Calculated properties

germanium, In–N defect pair (InGe–NGe), at the measured lattice, charge -1, spin 1/2, about C3v symmetry, nucleus: Ge with 4 Ge at 2.45 to 2.46 Å, 8.27 Å from the atom with the most spin, mean of 6 alike
functional: DFT-HSE06
remark: the cell is far too small for this state; sensitive to the k-mesh; the isotropic part lacks core polarization
smallest-magnitude principal value of the ⁷³Ge hyperfine tensor: -13.4 MHz
germanium-73 hyperfine tensor eigenvalue with the middle absolute value: -13.6 MHz
⁷³Ge A-tensor eigenvalue of largest magnitude: -14.3 MHz

magnesium oxide, N–Sc defect pair (NO–ScMg), in its lowest form at each charge
functional: DFT-HSE06
remark: the pair may not be bound; not checked against measurements
defect relaxation volume in charge state +2 at EF = E_VBM: 10.7 Å^3
relaxation volume for q = +2, EF at the CBM: 31.3 Å^3

(0001) face of bare cobalt, ordered monolayer of the alkyne C8H6 (R-C≡CH → RCC* + ½ H2, R = phenyl), 3.17 molecules per nm², 1 per cell
functional: rev-vdW-DF2
remark: this kind of calculation missed its lab check
coating thickness t (highest atom of the surface before coating to highest atom of the monolayer, H ignored): 4.7 Å

strontium and germanium co-doped GaN, hexagonal BN-like polymorph with planarity enforced, 4.17% and 4.17% of cation sites respectively, stress-free, one quasi-random Ga44Sr2Ge2N48 cell
functional: r²SCAN+rVV10
effective coordination number of Ga: 3.6
mean bond length around Ga: 1.947 Å
effective coordination number of Sr: 4.6
mean bond length around Sr: 2.340 Å
effective coordination number of Ge: 4.5
mean bond length around Ge: 1.952 Å

the aqueous cleavage of the Si-Si bond of SiH2(SiH3)-SiH3 (a cluster model of silicon) by OH⁻, 2 further explicit waters, etchant at 1 mol/L, associative path
functional: LC-ωPBE-D3(BJ)/SMD//B3LYP-D4
remark: this method missed its lab check
Gibbs free energy of association of the separated reactants into the reactant complex at 25 °C: 31.8 kJ/mol
Gibbs free energy of the first transition state (Si-O bond formation) relative to the separated reactants at 25 °C: 42.8 kJ/mol
ΔG of the first intermediate (adduct) vs. separated reactants at 25 °C: 29.7 kJ/mol
Gibbs energy change from the separated reactants to transition state 2 (Si–Si bond scission) at 25 °C: 54.4 kJ/mol
Gibbs free energy of the second intermediate (bond cleaved, new group on the central atom) relative to the separated reactants at 25 °C: 41.9 kJ/mol
Gibbs free energy of TS3 (H transfer) relative to the separated reactants at 25 °C: 41.7 kJ/mol

WF₆ adsorbed on a clean amorphous HfO₂ surface, coverage 0.84 per nm², intact
functional: r²SCAN+rVV10
remark: not checked against measurements; one small patch, and a learned potential made the glass; at best metastable, as a reacted form is lower in r2SCAN+rVV10; a bond of the surface opens
Ead (negative values indicate attraction to the surface): -2.80 eV

hexafluoroacetylacetone (enol) adsorbed on β-Si3N4(0001) with 6.0 OH and 6.0 NH per nm², coverage 0.67 per nm², intact
functional: r²SCAN+rVV10
remark: the surface is metastable, as it has a lower form
surface distortion energy: 0.08 eV
energy cost of distorting the adsorbate from its free geometry to its adsorbed geometry: 0.09 eV
ΔE_int of the deformed adsorbate and slab: -0.94 eV
nonlocal dispersion contribution to the adsorption energy: -0.40 eV

gaseous ZnEt2(NCMe), name: (acetonitrile)diethylzinc
functional: G0W0@ωB97X-D3(BJ)//ωB97X-D3(BJ)
remark: not checked against measurements
binding energy of occupied level 2, counted from the highest, with levels of like energy grouped: 9.5 eV
binding energy of occupied level 3, counted from the highest, with levels of like energy grouped: 11.5 eV
binding energy of occupied level 4, counted from the highest, with levels of like energy grouped: 11.6 eV
binding energy of occupied level 5, counted from the highest, with levels of like energy grouped: 11.8 eV
binding energy of occupied level 6, counted from the highest, with levels of like energy grouped: 12.0 eV
binding energy of occupied level 7, counted from the highest, with levels of like energy grouped: 13.1 eV

gaseous GaCl2Br, name: bromodichlorogallium
functional: binary-encounter-Bethe (BEB) theory on G0W0 levels//ωB97X-D3(BJ)
remark: not checked against measurements
electron-impact ionisation rate coefficient for Maxwellian electrons at kT = 2 eV: 2.4e-16 m³/s
electron-impact ionisation rate coefficient for Maxwellian electrons at kT = 3 eV: 2.4e-15 m³/s
electron-impact ionisation rate coefficient for Maxwellian electrons at kT = 5 eV: 1.8e-14 m³/s
electron-impact ionisation rate coefficient for Maxwellian electrons at kT = 10 eV: 9.4e-14 m³/s

Cl-loss channel forming GaCl(NC₄H₈)⁻ in DEA to gaseous GaCl₂(NC₄H₈), ligand: pyrrolidino
functional: CCSD(T)//ωB97X-D3(BJ)
remark: not checked against measurements
thermodynamic threshold (T = 0 K): 1.98 eV

gaseous TiF4(AsH3), name: (arsine)tetrafluorotitanium
functional: CCSD(T)//ωB97X-D3(BJ)
remark: not checked against measurements
IE_v: 11.17 eV
adiabatic IP (cation fragments into a weakly bound complex): 9.50 eV
vertical electron affinity (VEA): 0.59 eV
adiabatic EA: 1.68 eV

CH₂CH₂OH on acac-precovered Mo(110) (2.3 acac/nm²), 1.75 nm² cell, acac: acetylacetonate
functional: rev-vdW-DF2
remark: this method missed its lab check on clean surfaces; the layer has a lower arrangement that the search missed; the clean surface was searched harder than the layer; the clean surface's cell may differ in width
adsorption energy relative to that on the clean surface (positive = destabilized): 0.38 eV